DFT-r2SCAN gives ZnSnGe2O7 (space group C2) an E_form of -1.79 eV per atom. GW (G₀W₀@PBEsol) gives MoSTe (space group R3m) a theoretical Eg^dir of 1.597 eV.